Calculated properties

r²SCAN gives AuInSb (I4mm) a volume of 23.3 Å³/atom. HSE06+D3 gives C13H6Cl2N3O2 (P2_1/c) (under biaxial strain of -3% in the (001) plane) a longest N bond length in the first coordination shell of 1.157 angstrom. HSE12s predicts that TiNb2CrN4 (R3m) has a DOS within ~0.2 eV of EF of 0.265 states/eV per atom, a spin polarization near EF of -1.02 % and a largest atomic spin magnetic moment of 2.631 μB. GGA-PBEsol gives Ba2Sr2Se3Te (Pmmm) a calculated bandgap of 1.62 eV. WC predicts that SrLuCuS2Se (Cmcm) has a hole conductivity effective mass (directional harmonic mean) of 0.527 m_e. HSEsol predicts that C24H14N2O2Te2 (P2_1/c) (remark: doubtful) has an average electron effective mass of 4.32 m_e. r²SCAN gives ordered Cd0.6Zn0.4Te (Cm) (under biaxial strain of -0.8% in the (100) plane) a volume of 32.1 Å³/atom. PBEsol+DMFT gives α-TiAu (uniaxial strain ε = +1.6% along [001]) a maximum long-time d-shell magnetic moment in the paramagnetic phase of 0.099 μB, a largest instantaneous d-shell magnetic moment of 1.657 μB and a quasiparticle mass enhancement of 1.146. MACE-MPA-0 (machine-learned potential) predicts that ScV2Ga4 (I4/mmm) has a volume of 15.5 Å³/atom. HSE predicts that La2Mn2O5 (Pbam) (at the lattice parameters of La2Cu2O5) has a largest atomic spin magnetic moment of 3.956 μB. RPA@r²SCAN gives La2AlGaO6 (R-3) a formation energy from the elements of -3.30 eV atom⁻¹. HSE06+D3 gives SiH4 (C2/c) (at 2 GPa) a calculated minimum direct energy gap of 7.344 eV and a median ħω of optical transitions of 9.821 eV. evGW@r²SCAN gives Rb5AgO2Se (P4/mmm) (at the lattice parameters of Rb5AgO2Te) a calculated minimum direct energy gap of 3.370 eV. SevenNet-0 (machine-learned potential) predicts that TaPd7 (Fm-3m) has a frequency of the lowest Γ-point optical mode (negative values denote imaginary frequencies) of 61.44 cm⁻¹. r²SCAN0 gives Rb2NbVS4 (P-6m2) a calculated minimum direct energy gap of 1.272 eV. r²SCAN+rVV10 predicts that Sr2Mg2ZnAu3Ga4 (Cm) (remark: doubtful) has a DOS within ~0.4 eV of EF of 0.321 states/eV per atom.